Calculated properties

YB12 (100) [Fm-3m] on a 4H SiC (11-20) substrate / r2SCAN+rVV10 / minimum atom–atom distance between film and substrate 1.58 Å / interface dipole potential step ΔV -0.0948 eV
W (110) [Im-3m] on an AlSb (110) [F-43m] substrate / r2SCAN+rVV10 / minimum atom–atom distance between film and substrate 2.57 Å / interface dipole potential step ΔV 0.979 eV
BeO (10-10) [P6_3mc] on a SiC (100) [F-43m] substrate, coincidence cell 2 / r2SCAN+rVV10 / minimum atom–atom distance between film and substrate 1.69 Å
Fm-3m Cu(100) on R-3m BaSiF6(10-10) / r2SCAN+rVV10 / minimum atom–atom distance between film and substrate 2.17 Å / interface dipole potential step ΔV 0.507 eV
TiO2 (101) [I4_1/amd] on a Si (111) [Fd-3m] substrate, coincidence cell 2 / r2SCAN+rVV10 / minimum atom–atom distance between film and substrate 1.69 Å
Pd2B (101) [Pnnm] on an AlN (11-20) [P6_3mc] substrate / r2SCAN+rVV10 / minimum atom–atom distance between film and substrate 2.16 Å / interface dipole potential step ΔV 0.603 eV
I4/mmm In(110) on I4/mmm Sr4As2O(001) / r2SCAN+rVV10 / minimum atom–atom distance between film and substrate 2.81 Å / interface dipole potential step ΔV 1.60 eV
I41md NbAs(001) on Pm-3m BaSnO3(110) / r2SCAN+rVV10 / minimum atom–atom distance between film and substrate 1.83 Å / interface dipole potential step ΔV -0.165 eV
R-3c LaAlO3(01-12) on Pa-3 FeS2(100) / r2SCAN+rVV10 / minimum atom–atom distance between film and substrate 2.11 Å
Ti2GaN (0001) [P6_3/mmc] on an AlN (11-20) [P6_3mc] substrate, coincidence cell 4 / r2SCAN+rVV10 / minimum atom–atom distance between film and substrate 2.11 Å / interface dipole potential step ΔV 1.54 eV
PtSn (10-10) [P6_3/mmc] on an AlN (11-20) [P6_3mc] substrate / r2SCAN+rVV10 / minimum atom–atom distance between film and substrate 2.14 Å / interface dipole potential step ΔV 0.398 eV
Cmcm TiSi2(010) on Pnma SnSe(100) / r2SCAN+rVV10 / minimum atom–atom distance between film and substrate 2.61 Å / interface dipole potential step ΔV -0.0443 eV
In (110) [I4/mmm] on a SnO2 (100) [P4_2/mnm] substrate, coincidence cell 3 / r2SCAN+rVV10 / minimum atom–atom distance between film and substrate 2.16 Å / interface dipole potential step ΔV -1.82 eV
Pmmn Cu3Sn(100) on P3121 Te(10-10) / r2SCAN+rVV10 / minimum atom–atom distance between film and substrate 2.53 Å / interface dipole potential step ΔV 0.157 eV
Pm-3m TmTl(100) on Fm-3m SrO(100) / r2SCAN+rVV10 / minimum atom–atom distance between film and substrate 2.18 Å / interface dipole potential step ΔV 3.64 eV
P42/mnm TaO2(110) on P-3m1 MgI2(0001) / r2SCAN+rVV10 / minimum atom–atom distance between film and substrate 3.21 Å / interface dipole potential step ΔV 0.110 eV
Cs (110) [Im-3m] on a ZnS (110) [F-43m] substrate / r2SCAN+rVV10 / minimum atom–atom distance between film and substrate 3.29 Å / interface dipole potential step ΔV -1.85 eV
Ir2P (111) [Fm-3m] on a BaCu4S3 (010) [Cmcm] substrate / r2SCAN+rVV10 / minimum atom–atom distance between film and substrate 2.58 Å / interface dipole potential step ΔV 2.47 eV
Ta (110) [Im-3m] on a CaO (100) [Fm-3m] substrate, coincidence cell 2 / r2SCAN+rVV10 / minimum atom–atom distance between film and substrate 2.13 Å / interface dipole potential step ΔV 4.05 eV
Rh (100) [Fm-3m] on a MoN (10-10) [P6_3mc] substrate / r2SCAN+rVV10 / minimum atom–atom distance between film and substrate 1.97 Å
Ti (0001) [P6_3/mmc] on a Rb2Se (111) [Fm-3m] substrate / r2SCAN+rVV10 / minimum atom–atom distance between film and substrate 2.76 Å / interface dipole potential step ΔV 4.45 eV
MoSi2 (101) [I4/mmm] on an AlN (0001)B [P6_3mc] substrate, coincidence cell 3 / r2SCAN+rVV10 / minimum atom–atom distance between film and substrate 1.80 Å
Ti5Si3 (10-10) [P6_3/mcm] on an In2O3 (110) [Ia-3] substrate / r2SCAN+rVV10 / minimum atom–atom distance between film and substrate 1.94 Å / interface dipole potential step ΔV -0.0584 eV
ZrSiS (001) [P4/nmm] on an AlN (10-10) [P6_3mc] substrate / r2SCAN+rVV10 / minimum atom–atom distance between film and substrate 2.41 Å / interface dipole potential step ΔV -0.108 eV